Crystal & Symmetry & Case & Functional & Remark & Result \\
\hline
tetragonal Hf1 N2 Zn1 & I-42d & - & DD-RSH-CAM & - & calculated bandgap 3.75 eV \\
VCo & Pm-3m & - & HISS & - & electronic DOS in a window of about ±0.2 eV centered on the Fermi energy 0.156 states/eV per atom; spin polarisation of the electronic states near the Fermi level 30.09 %; maximum atom-resolved spin moment 1.794 μB \\
CdZn4STe4 & I-4 & on the lattice of MgZn4STe4 & HISS & - & calculated minimum direct band gap 2.513 eV \\
hexagonal Co6 Ge2 Si1 & P-62m & - & optB88-vdW & - & net magnetic moment μ 0.58 μB per atom \\
rhombohedral S2 V1 & R-3m & - & rVV10 & - & volume per atom 18.0 Å3/atom \\
monoclinic Bi1 Br1 Ca1 S2 & C2/m & - & PBEsol & without LO-TO splitting & top zone-centre optical mode 293 cm⁻¹ \\
tetragonal Ag1 Al1 Mg2 Se4 & I-42m & +1.6% biaxial strain in the (001) plane & r2SCAN & - & volume per atom 25.7 Å3/atom \\
trigonal Al2 La1 Lu1 O6 & P3m1 & - & r2SCAN+D3(BJ) & - & volume per atom 12.5 Å3/atom \\
tetragonal Pd1 Si3 Sr1 & I4mm & - & rev-vdW-DF2 & - & volume per atom 18.7 Å3/atom \\
monoclinic Cd2 Mg4 O1 S5 & Cm & - & MACE-MPA-0 (machine-learned potential) & - & ω$_{max}$(Γ) of the simulation cell 446.7 cm⁻¹; enthalpy of mixing ΔH$_{mix}$ from the P3m1 end members CdMg$_{2}$O$_{3}$ and CdMg$_{2}$S$_{3}$ 59.66 meV/atom \\
trigonal Pb1 Se3 Sr2 & P-3m1 & - & r2SCAN0 & - & calculated minimum direct band gap 3.366 eV \\
trigonal S5 Sn3 Te1 & P31m & - & rVV10 & - & elastic modulus C$_{33}$ 29.57 GPa; elastic modulus C$_{44}$ 9.15 GPa; ν$_{H}$ 0.278 \\
monoclinic F8 Y2 Zn1 & C2/m & - & SevenNet-0 (machine-learned potential) & - & volume per atom 13.7 Å3/atom \\
Y2CoRu3P4 & C222 & +2% biaxial strain in the (001) plane, other dimensions held & PBEsol & without LO-TO splitting & top zone-centre optical mode 403 cm⁻¹ \\
monoclinic Cd2 Hg1 Se4 Zn1 & Cm & -0.8% biaxial strain in the (001) plane & r2SCAN & - & energy difference ΔE with respect to the unstrained lattice 0.694 meV/atom; mean in-plane stress σ$_{∥}$ (positive = tensile) -0.510 GPa \\
monoclinic In2 O2 Se2 Zn1 & C2 & - & PBEsol & - & E$_{form}$ -0.88 eV per atom \\